First-principles data

amorphous SiO2 with 4.1 OH per nm², reaction O-H* + O-Sn(iPr)(NMe2)2* → (O)2Sn(iPr)(NMe2)* + HNMe2 (later ligand exchange; following O-H* + Sn(iPr)(NMe2)3 → O-Sn(iPr)(NMe2)2* + HNMe2; the grafted Sn is bonded to one O of the surface), 1.45 nm² cell
functional: rev-vdW-DF2//r2SCAN+rVV10
remark: r2SCAN+rVV10 missed its lab check on barriers; may be largely strain; one patch of a glass that a learned potential made
activation barrier: 0.24 eV
reverse barrier (from the adsorbed products): 0.40 eV
overall barrier (largest rise from any state to a later one, desorption included): 0.74 eV

β-Si3N4(0001) with 6.0 NH2 and 6.0 NH per nm², reaction N-H* + B(OMe)3 → N-B(OMe)2* + MeOH (first ligand exchange), 1.50 nm² cell
functional: r2SCAN+rVV10
remark: this method missed its lab check on barriers
activation barrier (from the adsorbed state): 1.14 eV
transition-state energy (relative to the separated reactants): 0.57 eV
reverse barrier (from the adsorbed products): 0.87 eV
overall barrier (largest rise from any state to a later one, desorption included): 1.14 eV

slab of Si(111) whose top-layer atoms are each capped with one F, etch step Cl2(g) → Cl (on a further Si) + Cl (on a further Si), with the surface's Si-Si and Si-Si parted, and Si-F formed (the first reaction of Cl2 near the Si-Si back bond of (*Si)SiF3; once the site has reacted with 2 F2), periodic slab with a lateral area of 1.15 nm²
functional: rev-vdW-DF2//r2SCAN+rVV10
remark: r2SCAN+rVV10 missed its lab check on barriers; an adsorbed atom starts beneath the surface; another bond may react more easily
activation barrier (from the adsorbed state): 0.93 eV
transition-state energy (relative to the separated reactants): 0.75 eV
overall barrier (largest rise from any state to a later one): 0.93 eV

Ge(100)-(2×1) surface with every surface dimer terminated by one Br per atom, etch step (*Ge)2GeBr2 + Br(g) → (*Ge)GeBr3 + *Ge• (Br• breaking the Ge-Ge back bond; once the site has reacted with 1 Br2), lateral cell area of 1.28 nm²
functional: rev-vdW-DF2//r2SCAN+rVV10
remark: r2SCAN+rVV10 missed its lab check on barriers; includes the strain of a crowded layer; its electronic state is in doubt; one ligand starts as a bridge to another atom; other bonds change too; semilocal DFT tends to lower or remove radicals' barriers
activation barrier (from the adsorbed state): 0.25 eV
reverse barrier (from an intermediate): 1.05 eV
overall barrier (largest rise from any state to a later one): 0.67 eV